{"compound": "α-cristobalite SiO2(101) with 4.9 single silanols per nm²", "system": "band of the O-H stretch of OH bonded to Si (2 modes per cell) at the reacting site before the step O-H* + HfCp(NMe2)3 → O-Hf(C5H5)(NMe2)2* + HNMe2, 1.6 nm² cell", "method": "rev-vdW-DF2", "remark": "such values missed their lab check in r2SCAN+rVV10", "ω_harm (intensity-weighted mean) [cm⁻¹]": 3623}
{"compound": "ISF on (111) in a chemically disordered fcc Cu₀.₇₅Pt₀.₂₅ alloy", "system": "no segregation", "method": "r²SCAN", "remark": "rough", "normal displacement across the fault (positive for expansion) [Å]": 0.02}